Simulation summary

Crystal	Case	Functional	Remark	Result
Ta(CH3)3Cl2* → Ta(CH3)3Cl* + Cl* step on Al-terminated Al3Ta(110) at a CH3CH(CH2)CH3 precoverage of 3.6 nm⁻²	slab cell with a surface area of 1.4 nm²	rev-vdW-DF2	this method missed its lab check on clean surfaces' barriers; the barrier may be too high, as the path starts above the reactants' lowest state; the saddle has no imaginary mode on a rigid slab; the layer rearranges into a higher form than its reference, and a lower one may exist	Ea from the adsorbed reactant 1.02 eV; ETS relative to the gas-phase reactant 0.58 eV
H2O2(ads) → 2 OH(ads) on Rh(111) with 6.0 preadsorbed Cl atoms per nm²	slab cell with a surface area of 1.01 nm²	rev-vdW-DF2	this method missed its lab check on clean surfaces' barriers; an adsorbed state may be short-lived; the saddle has no imaginary mode on a rigid slab; the saddle is mainly another motion than the bond's breaking	Ea from the adsorbed reactant 0.09 eV
Hf(HI)(NH)I3* fragmentation step giving Hf(NH)I3* + HI* on a HfN(100) slab with an Hf/N mixed termination	-	rev-vdW-DF2	this method missed its lab check; freeing the products takes more than this barrier; a reactant or product has no intact minimum	Ea from the adsorbed reactant 0.19 eV
reaction Hf(CH3O)(MeCp)2* → Hf(CH3O)(MeCp)* + (MeCp)* on Si-terminated HfSi(210) (axes b < c < a)	-	r2SCAN+rVV10//rev-vdW-DF2	the same calculation in rev-vdW-DF2 missed its lab check; DFT didn't follow the whole path	Ea from the adsorbed reactant 0.73 eV
NH2(ads) → NH(ads) + H(ads) on the Ir(100) surface	-	rev-vdW-DF2	this method missed its lab check	Ea from the adsorbed reactant 1.25 eV
reaction Ru(EtCp)(dmpd)* → Ru(dmpd)* + (EtCp)* on Ru(10-15) precovered with 1.2 dmpd per nm²	1.69 nm² cell, dmpd: 2,4-dimethylpentadienyl	optB88-vdW//rev-vdW-DF2	the same calculation in rev-vdW-DF2 missed its lab check on clean surfaces' barriers; the barrier may be far too high, as the path may not begin at the reactant's lowest pose	Ea from the adsorbed reactant 0.53 eV; ETS relative to the gas-phase reactant -1.60 eV
reaction NiCp2* → Ni(Cp)* + (Cp)* on Ni/Si-terminated NiSi(111) precovered with 1.3 (Cp) per nm²	slab cell with a surface area of 1.54 nm²	optB88-vdW//rev-vdW-DF2	the same calculation in rev-vdW-DF2 missed its lab check on clean surfaces' barriers; the saddle is mainly another motion than the bond's breaking	Ea from the adsorbed reactant 0.93 eV
elementary step CHC* → CH* + C* on the Al/Cu-terminated (101) surface of θ-CuAl2	-	r2SCAN+rVV10//rev-vdW-DF2	the same calculation in rev-vdW-DF2 missed its lab check; the saddle has no imaginary mode on a rigid slab; the surface itself rearranges	Ea from the adsorbed reactant 1.30 eV
the reaction Ti(C6H6)2* → Ti(cyclo[CCHCHCHCHCH])(C6H6)* + H* on N/Ti-terminated TiN(100)	-	rev-vdW-DF2	this method missed its lab check; the barrier may be too low, as DFT didn't follow the whole path	Ea from the adsorbed reactant 1.03 eV; ETS relative to the gas-phase reactant 0.10 eV
CH3OH* dissociation into CH3* and OH* on O-precovered Mo(110) (8.0 O/nm²)	slab cell with a surface area of 1.12 nm²	rev-vdW-DF2	this method missed its lab check on clean surfaces' barriers	Ea from the adsorbed reactant 1.17 eV; reverse barrier height, Eb,rev, from products at infinite separation on the surface 2.44 eV; ETS(covered) − ETS(clean), both relative to the gas phase 0.07 eV
Ti(N(CH3)2)2Cl2(ads) → Ti(N(CH3)2)Cl2(ads) + N(CH3)2(ads) on the Si/Ti-terminated Ti5Si3(0001) surface	-	optB88-vdW//rev-vdW-DF2	the same calculation in rev-vdW-DF2 missed its lab check; the program warned about an electronic state; the barrier may be far too high, as the path may not begin at the reactant's lowest pose; it probably has a faster way to split	Ea from the adsorbed reactant 0.61 eV; ETS relative to the gas-phase reactant -2.84 eV
elementary step SiH4* → SiH3* + H* on the Si termination of Mo3Si(110) at 6.7 nm⁻² I precoverage	slab cell with a surface area of 1.35 nm²	rev-vdW-DF2	this method missed its lab check on clean surfaces' barriers; an adsorbed state may be short-lived; the layer rearranges into a higher form than its reference, and a lower one may exist	Ea from the adsorbed reactant 0.85 eV
dissociation of adsorbed AlF2 into adsorbed AlF and F on the Al/Ru-terminated RuAl(110) surface	-	optB88-vdW//rev-vdW-DF2	the same calculation in rev-vdW-DF2 missed its lab check	Ea from the adsorbed reactant 0.46 eV
elementary step Si2H6* → SiH3SiH2* + H* on tetragonal MoSi2(112) (Si termination) with C6H6 pre-adsorbed at 1.8 per nm²	slab cell with a surface area of 1.65 nm²	rev-vdW-DF2	this method missed its lab check on clean surfaces' barriers; DFT didn't follow the whole path	Ea from the adsorbed reactant 0.37 eV; ETS relative to the gas-phase reactant -0.15 eV
reaction Ni(CH2CHCH2)(Cp)* → Ni(cyclo[CCHCHCHCH])(CH2CHCH2)* + H* on Al/Ni-terminated NiAl(110) precovered with 22.4 Ni per nm²	slab cell with a surface area of 0.94 nm²	optB88-vdW//rev-vdW-DF2	the same calculation in rev-vdW-DF2 missed its lab check on clean surfaces' barriers; the surface itself rearranges; the program warned about an electronic state; an adsorbate's ring lies on the surface, and has nearly left its metal; an adsorbed state may be short-lived; the barrier may be too high, as the path starts above the reactants' lowest state; only an estimate, as no saddle converged	Ea from the adsorbed reactant 1.23 eV
the reaction CH3O* → HCHO* + H* on Al-terminated Ni2Al3(10-11)	-	r2SCAN+rVV10//rev-vdW-DF2	the same calculation in rev-vdW-DF2 missed its lab check; the saddle is mainly another motion than the bond's breaking	Ea from the adsorbed reactant 1.65 eV